Calculated properties

FeNiP (I-4m2) by r2SCAN with spin–orbit coupling -> orbital contribution to the Fe magnetic moment with spins oriented along the c axis 0.033 μB, m_orb(Fe) for M ∥ a 0.040 μB
Ca3Co4Ga2 (C2/m) by r2SCAN with spin–orbit coupling -> orbital contribution to the Ga magnetic moment with spins oriented along [1 0 −0.41] -0.003 μB, Ga orbital moment for magnetization along the b axis 0.006 μB
ZrCuSiAs-type LaMnAsO by r2SCAN with spin–orbit coupling -> orbital contribution to the Mn magnetic moment with spins oriented along the c axis 0.017 μB, m_orb(Mn) for M ∥ a 0.015 μB
Ni₆Rh₅Cu (Cmmm) by r2SCAN with spin–orbit coupling -> orbital contribution to the Cu magnetic moment with spins oriented along the c axis 0.002 μB
V₂Fe₃Pt₄ (C2/m) by r2SCAN with spin–orbit coupling -> orbital contribution to the V magnetic moment with spins oriented along [1 0 0.93] 0.005 μB, V orbital moment for magnetization along the b axis -0.009 μB
ε-diiron nitride by r2SCAN with spin–orbit coupling -> orbital contribution to the Fe magnetic moment with spins oriented along [1 1 −0.12] 0.052 μB, orbital contribution to the Fe magnetic moment with spins oriented along [0.09 0.09 1] 0.045 μB
TiNi4Ir (C2/m) by r2SCAN with spin–orbit coupling -> orbital contribution to the Ti magnetic moment with spins oriented along [1 0 −0.18] -0.005 μB, orbital contribution to the Ir magnetic moment with spins oriented along [1 0 −0.18] 0.014 μB, Ir orbital moment for magnetization along the b axis 0.023 μB
FeAuTe4 (C2/m) by r2SCAN with spin–orbit coupling -> Fe orbital magnetic moment (spin quantization axis along [4 0 −3]) 0.107 μB, Fe orbital moment for magnetization along the b axis 0.106 μB
BaMn2F6 (P-31m) by r2SCAN with spin–orbit coupling -> orbital contribution to the Mn magnetic moment with spins oriented along the c axis 0.002 μB, Mn orbital magnetic moment (spin quantization axis along [1 −1 0]) 0.002 μB
Na₂MnN₂ (Ibam) by r2SCAN with spin–orbit coupling -> orbital contribution to the Mn magnetic moment with spins oriented along [1 0.01 0] -0.019 μB, orbital contribution to the Mn magnetic moment with spins oriented along [−0.02 1 0] -0.016 μB
VFe4Ga (C2/m) by r2SCAN with spin–orbit coupling -> orbital contribution to the V magnetic moment with spins oriented along [1 0 −0.21] -0.023 μB
TaNbVO₆ (P-31c) by r2SCAN with spin–orbit coupling -> Ta orbital magnetic moment (spin quantization axis along [403]) -0.008 μB, V orbital magnetic moment (spin quantization axis along [403]) -0.033 μB
SRO (P6₃mc) by r2SCAN with spin–orbit coupling -> orbital contribution to the Ru magnetic moment with spins oriented along the c axis 0.006 μB, m_orb(Ru) for M ∥ a 0.010 μB
alpha-manganese sulfide (Fm-3m) by r2SCAN with spin–orbit coupling -> Mn orbital magnetic moment (spin quantization axis along [1 1 −1]) 0.006 μB, Mn orbital magnetic moment (spin quantization axis along [1 −1 0]) 0.006 μB
Rb₅CoO₂Se (P4/mmm) by r2SCAN with spin–orbit coupling -> orbital contribution to the Co magnetic moment with spins oriented along the c axis 0.015 μB, orbital contribution to the O magnetic moment with spins oriented along the c axis -0.001 μB, m_orb(O) for M ∥ a 0.002 μB
Fe2IrSi (P4mm) by r2SCAN with spin–orbit coupling -> orbital contribution to the Ir magnetic moment with spins oriented along the c axis 0.016 μB, m_orb(Ir) for M ∥ a 0.018 μB